Task: estimate the r2SCAN result for the F_{O} defect in baddeleyite (ZrO2) (O site (3 × Zr, 2.05–2.16 Å), q = +1) (remark: such values missed their lab check, which had only other elements).
Answer: initial-state Zr 3d ΔBE referenced to the defect-free host (1 atom, distance to defect center 2.2 Å, algebraic minimum over 2 nonequivalent sites at that distance) 0.35 eV, initial-state Zr 3d core-level shift (CLS, binding-energy scale) from pristine bulk for one atom in the shell 2.2 Å from the defect center, higher in value of the shell's 2 site classes 0.45 eV, defect-induced change in the 3d binding energy of one zirconium atom 2.3 Å from the center of the defect (initial-state model, relative to the perfect crystal) 0.35 eV and defect-induced change in the 3d binding energy of one zirconium atom 3.7 Å from the center of the defect (initial-state model, relative to the perfect crystal) 0.17 eV